r²SCAN+rVV10 gives trigonal AuLaSb in P3m1 a n(La 5d) per atom summed over filled states of 2.2, a La 5d-band center vs. EF (occupied states) of -2.57 eV, a n(La 4f) per atom summed over filled states of 0.2, a La 4f-band center vs. EF (occupied states) of -2.20 eV, a n(Au 5d) per atom summed over filled states of 9.6 and an Au 5d-band center vs. EF (occupied states) of -5.27 eV.